DFT results

Rh(Me-amd)(CO) adsorbed on Si-terminated MnP-type RhSi(011) (axes b < a < c), Me-amd: N,N'-dimethylacetamidinate; rev-vdW-DF2; C-C bond length of the adsorbed species 1.50 Å; Rh–C bond distance in the adsorbate 1.85 Å; C–O bond distance in the adsorbate 1.16 Å
Ruddlesden-Popper phase Sr3Ti2O7, (001) film at -3% biaxial strain, space group Ccce, the ideal Ruddlesden-Popper cell's axes a ≤ b; LDA (remark: not checked against measurements); length of lattice vector a 3.734 Å; length of lattice vector b 3.734 Å; lattice parameter c 20.624 Å; volume per formula unit 143.79 Å^3; average inter-octahedral bond angle at the shared anions 166.6 deg
tetragonal (P42/nmc) ZrO2 with Ga on 6.25% of the cation sites and compensating vacancies on 1.56% of the O sites, clamped to the polar phase's (111) plane at +2% biaxial strain, in its own lowest orientation, one quasi-random Zr30Ga2O63 cell; r2SCAN+rVV10 (remark: this method missed its lab check; the tetragonal cell is distorted, and is tetragonal only on average; linear only in small fields); direction-averaged clamped-strain static permittivity 66.5; static ε^S_33 in the film frame, fourfold axis at ~55° to the film normal 35.8; smallest eigenvalue of the static ε_r tensor at zero strain change 19.5; intermediate principal low-frequency dielectric constant at constant strain, ionic plus electronic 47.5; largest eigenvalue of the static dielectric tensor at fixed strain 132.6
CH3C(CH2)(CH3)N on the (110) surface of molybdenum precovered with 7.1 chlorine atoms per nm², periodic surface cell of 1.12 square nanometres; optB88-vdW//rev-vdW-DF2 (remark: the same calculation in rev-vdW-DF2 missed its lab check on clean surfaces; the layer rearranges into a higher form than its reference, and a lower one may exist); formation energy relative to CH4(g), NH3(g) and H2(g) 2.72 eV; change in adsorption energy relative to the clean surface (positive = weaker binding) 1.62 eV
amorphous mixed oxide of indium, gallium and zinc in the atomic proportions 3:1:2, O atom (bonded to 3 In and 1 Zn; 3.18 Å from the defect) at interstitial H (charge -1; as H on metal; nearest metals In at 1.8 Å, In at 2.0 Å, In at 2.8 Å, In at 3.0 Å and In at 3.4 Å); r²SCAN (remark: not checked against measurements; a learned potential made the glass; usually not the lowest form at this charge; includes a lasting rearrangement of the glass; without the cell's charged background, about 0.2 eV higher per unit of positive charge; with the core hole its sign may differ); O 1s BE shift (initial state only) vs. mean O BE of the defect-free film -0.27 eV; initial-state contribution to the O 1s binding energy shift, referenced to the same atom with no defect present -0.10 eV
F-terminated Si0.5Ge0.5(100)-(2×1) with one F per dimer atom, etch step (*GeF)(*Si)2SiF + HF(g) → (*Si)2SiF2 + *GeHF (HF breaking the Si-Ge dimer bond), Si site with initial bond lengths Si–F 1.60 Å, Si–Si 2.35 and 2.36 Å, Si–Ge 2.47 Å, cleavage of the 2.47 Å bond, 1.22 nm² surface cell; r2SCAN+rVV10 (remark: this method missed its lab check on barriers; one random arrangement of the alloy); ΔE‡ relative to the adsorbed reactants 1.32 eV; ΔE‡ measured from the separated reactants 0.81 eV; backward barrier 2.58 eV
a shorted capacitor of tetragonal (P4mm) BaTiO3 (001) between RuO2-ended SrRuO3(001) electrodes, 17 cation planes thick, ending in BaO, cubic perovskite SrRuO3 strained to fit the film, abrupt single-domain model, with La in place of all the outermost cations at its top interface, polarized away from the top interface; RPBE on r2SCAN+rVV10 geometries (remark: the same calculation in HSE06 missed its lab check; sensitive to spin; a band edge is near the Fermi level in r2SCAN+rVV10, so carriers may spill into the film); Φ_n (P pointing away from the interface) 0.27 eV; E_C − E_F at the interface that the polarisation points towards 0.01 eV; hole injection barrier at the electrode from which the polarization points away 1.64 eV; Schottky barrier for holes Φ_Bp (P toward the contact) 1.90 eV
low-density amorphous structure of InGaZnO4 at 5.53 grams per cubic centimetre, O atom (bonded to 3 In and 1 Ga at 1.93 to 2.34 Å), quenched structure 7, no defects; HSE06 on r2SCAN geometries (remark: such values missed their lab check; a learned potential made the glass); ¹⁷O QCC (C_Q) -1.87 MHz
the gas-phase dissociative ionization e⁻ + Ti(NHMe)4 → Ti(NHMe)3 + NHMe⁺ (rearranged) + 2 e⁻; ωB97M-V//ωB97X-D3(BJ) (remark: not checked against measurements); reaction threshold energy from thermochemistry at 0 K 9.30 eV
a single Rh adatom on bare wurtzite ZnO(10-10); transition-state theory on HSE06//r2SCAN+rVV10 with r2SCAN+rVV10's prefactor (remark: the same calculation in r2SCAN+rVV10 missed its lab check on barriers; only a scale, as the barrier is under 3 kT); jump rate per path along the easiest diffusion direction at 250 °C 9.6e+10 s⁻¹; jump rate per path along the easiest diffusion direction at 400 °C 1.8e+11 s⁻¹
amorphous In-Ga-Zn oxide (In:Ga:Zn = 5:1:3), Zn atom (bonded to 4 O; 3.56 Å from the defect) at interstitial H (charge +1; as a hydroxyl; nearest metals Zn at 2.2 Å, Ga at 2.5 Å, In at 2.7 Å, In at 2.7 Å and In at 2.7 Å); r²SCAN (remark: such values missed their lab check; a learned potential made the glass; the structure isn't a minimum in HSE06); electric quadrupole interaction constant C_Q(⁶⁷Zn) 17.3 MHz; quadrupole asymmetry parameter η 0.84
amorphous mixed oxide of indium, gallium and zinc in the atomic proportions 1:4:1, Ga atom (bonded to 5 O; to 4 O without the defect; 3.86 Å from the defect) at interstitial H (charge +1; as a hydroxyl; nearest metals Ga at 2.3 Å, Zn at 2.5 Å, Ga at 2.5 Å, Ga at 2.5 Å and Zn at 2.8 Å); r²SCAN (remark: not checked against measurements; a learned potential made the glass; without the cell's charged background, about 0.2 eV higher per unit of positive charge; with the core hole its sign may differ); Ga 1s BE shift (initial state only) vs. mean Ga BE of the defect-free film 0.01 eV; initial-state contribution to the Ga 1s binding energy shift, referenced to the same atom with no defect present 0.08 eV
surface reaction CH3N(CH)CH2_ads → CH3NCH2_ads + CH_ads at the Al/Rh-terminated (110) surface of RhAl; rev-vdW-DF2 (remark: this method missed its lab check); energy barrier for the surface reaction from the adsorbed initial state 1.33 eV
SiGe (space group F-43m) doped with 8.7×10²⁰ cm⁻³ Sn occupying 3.7% of the Si sublattice, ordered alloy phase, periodic dopants in the neutral charge state, undoped r2SCAN lattice vectors, spin-orbit effects omitted; LAK on r2SCAN geometries (remark: not checked against measurements); L-valley energy relative to the conduction band minimum in the undoped host 0.451 eV; L-valley energy relative to the conduction band edge (doped minus undoped) 0.010 eV
Cs–W pair (neutral atoms, isolated), lowest-energy state found, with respect to the isolated atoms; scalar-relativistic PBE0 (remark: not checked against measurements); pair potential V(r) at r = 0.9 Å 502.7 eV; pair potential V(r) at r = 1 Å 322.6 eV; pair potential V(r) at r = 1.1 Å 210.4 eV
the reaction CC(O)CHC(C)O* → CHC(C)O* + CCO* on Rh(211); rev-vdW-DF2 (remark: this method missed its lab check); energy barrier for the surface reaction from the adsorbed initial state 1.38 eV
H at an interstitial site in amorphous In-Ga-Zn oxide (In:Ga:Zn = 5:1:6 at. ratio), structure 4, 162 atoms per cell; HSE (remark: a learned potential made the glass; not checked against measurements; the RPA puts such levels lower in energy); depth of the (+1/-1) level below the conduction band edge with each charge state at its most stable site and only the hydride counted at -1 -1.00 eV; thermodynamic (+1/-1) level measured downwards from the conduction band minimum, with the site optimized separately for each charge state -0.70 eV
slab of orthorhombic Hf0.5Zr0.5O2 between the (001) faces of two tungsten electrodes, with a further 6.0 O atoms per square nanometre, Hf atom (bonded to 6 O at 1.95 to 2.74 Å and 1 F at 2.23 Å; bonded to the added F; 3.2 Å into the orthorhombic Hf0.5Zr0.5O2 from the electrode's outer plane that the polarization points away from) at F on O's site (1.9 Å into the orthorhombic Hf0.5Zr0.5O2 from the electrode's outer plane that the polarization points away from) in a stack; PBEsol ΔSCF on r2SCAN geometries (remark: atoms' shifts narrowly missed their lab check; one small model of the interface; the stack has a lower, rebuilt form; the oxide's binding energies are probably too high); Hf 4f chemical shift with respect to HfF4 vapour (solid's binding energy from the Fermi level, vapour's from the vacuum level) -8.58 eV
splitting of a free TeCl(NH2) molecule into neutral Te(NH2) and Cl fragments; PBE0-D3(BJ)//ωB97X-D3(BJ) (remark: not checked against measurements); bond dissociation energy at 0 K 2.79 eV
amorphous mixed oxide of indium, gallium and zinc in the atomic proportions 4:1:1, O atom (bonded to 3 In and 1 Zn; 3.98 Å from the defect) at an O vacancy (charge +2; the missing O was bonded to 3 In and 1 Ga; nearest metals Ga at 1.6 Å, In at 2.1 Å, In at 2.5 Å, In at 2.8 Å and In at 3.3 Å); r²SCAN (remark: such values missed their lab check; a learned potential made the glass); ¹⁷O QCC (C_Q) 2.28 MHz; quadrupole asymmetry parameter η 0.88
[Fe(C2H6NO)(H2O)4]2+ (solvent: water), octahedral, sextet, ligand bound by 1 alcohol O and 1 amine N; ligand, in any protonation state: ethanolamine; B3LYP-D4/C-PCM with no outer waters; bond length r(O-H) at the H bearing the most positive charge 0.972 Å; ZPE correction 492.5 kJ mol⁻¹; number of atoms coordinated to Fe 6
amorphous SiO2 surface bearing 4.1 OH groups per nm², reaction O-H* + HfCp2Cl2 → O-Hf(C5H5)2Cl* + HCl (HfCp2Cl2 = dichlorobis(cyclopentadienyl)hafnium) at a full inhibitor layer of acetic acid (bound by AcOH + OH* → C2H3O2* + H2O; 3.4 per nm²), less one molecule per cell,, lateral cell area 1.45 nm², under 10 Pa of gas; transition-state theory on optB88-vdW//r2SCAN+rVV10 (remark: not checked against measurements; an unconfirmed saddle; one patch of a glass that a learned potential made; the slab has a lower form; with estimated vibrations); Arrhenius activation energy of the reaction from the adsorbed state at 250 °C 0.91 eV; log10 of the rate constant from the adsorbed state in s⁻¹ at 250 °C 2.7; log10(k_rev/s⁻¹) at 250 °C 12.2; log10 γ (γ = reaction probability per collision) at 250 °C -4.5
5-layer stack of WSe2 in AbA CaC AbA CaC AcA stacking, registry given bottom first, anions in caps; optB86b-vdW (remark: not checked against measurements); a (constrained to the monolayer lattice constant a_ML) 3.297 Å; areal binding energy per interlayer interface 24.98 meV Å⁻²; electrostatic potential step Δφ across the slab (vacuum above minus below) 50.7 mV; vertical electric polarisation P_2D (upwards taken as positive) 0.449 pC/m
Ta–Au pair (neutral atoms, isolated), lowest-energy state found, with respect to the isolated atoms; scalar-relativistic PBE0 (remark: not checked against measurements); pair potential V(r) at r = 1 Å 304.2 eV
amorphous mixed oxide of indium, gallium and zinc in the atomic proportions 1:1:2, Zn atom (bonded to 4 O; 2.42 Å from the defect) at interstitial H (charge -1; as a hydroxyl; nearest metals Zn at 2.4 Å, Ga at 2.6 Å, Ga at 2.7 Å, Zn at 3.0 Å and Ga at 3.0 Å); LAK on r2SCAN geometries (remark: such values missed their lab check; a learned potential made the glass; metals trap two of the electrons, and in HSE06 such forms are almost never as stable as charge +1); electric quadrupole interaction constant C_Q(⁶⁷Zn) 48.2 MHz
gallium mononitride, As dopant on a Ga site, total magnetic moment 1 μB for q = +1 and 0 μB for q = 0; HISS (remark: one charge is never the lowest (negative U); such values missed their lab check); photon energy of vertical emission on electron capture at charge +1, if radiative 0.09 eV; vertical absorption energy for exciting an electron from the defect at charge 0 to the conduction band 2.68 eV; vertical transition energy for radiative hole capture, initial charge state 0 1.38 eV; E_abs for hole photoemission to the valence band from q = +1 (vertical) 3.97 eV
Dy-substituted wurtzite AlN (4.17% cation-site substitution), zero stress, one Al46Dy2N48 SQS supercell, best unconstrained minimum-energy path found for switching 48 f.u.; HSE06 on r2SCAN+rVV10 geometries (remark: not checked against measurements); polarization switching barrier 80.6 meV per formula unit
KNbO3 in its perovskite form, (001) film at +1% biaxial strain, space group Amm2; r2SCAN+rVV10 (remark: not checked against measurements); E(strained) − E(stress-free) 3.3 meV per formula unit; average biaxial stress (+ tensile, − compressive) 1.0 GPa
reaction AlH2(iPr-amd)* → AlH2* + iPr-amd* on Al/Ni-terminated NiAl(110), iPr-amd: N,N'-diisopropylacetamidinate; harmonic transition-state theory on r2SCAN+rVV10//rev-vdW-DF2 (remark: the same calculation in rev-vdW-DF2 missed its lab check on barriers; a much lower path may exist; further bonds break past the saddle); log10 of the forward rate constant in s⁻¹ at 200 °C -21.2; log10 of the forward rate constant in s⁻¹ at 300 °C -15.3; log10 of the forward rate constant in s⁻¹ at 400 °C -11.2; log10 of the backward rate constant in site⁻¹ s⁻¹ at 300 °C and unit coverages -6.0; log10 of the reaction probability per incident gas molecule at 300 °C -10.1
gas-phase reaction Sb(OtBu)3 + H2O → Sb(OH)(OtBu)2 + tBuOH; r2SCAN-D4//PBE0-D3(BJ) (remark: not checked against measurements; the barrier from the reactants' complex may be much higher); apparent enthalpy barrier of the single step at 298 K, relative to infinitely separated reactants 30.0 kJ mol⁻¹
amorphous mixed oxide of indium, gallium and zinc in the atomic proportions 2:1:1, In atom (neighbours O at 2.10, 2.11, 2.16, 2.24, 2.24 and 2.42 Å; nearest metal Zn at 3.26 Å), quenched structure 6, no defects; LAK ΔSCF on r2SCAN geometries (remark: not checked against measurements; a learned potential made the glass); In 3d binding energy relative to the average for indium in the defect-free film -0.35 eV
SiGe (F-43m) with Ga on 0.926% of the Si sites (2.2×10²⁰ cm⁻³), ordered alloy, periodic array of neutral dopants, at the undoped r2SCAN lattice, no spin-orbit coupling; r²SCAN (remark: the same calculation in HSE06 missed its lab check); optical effective mass of the valence-band holes 0.291 m₀; ħω_p 1.01 eV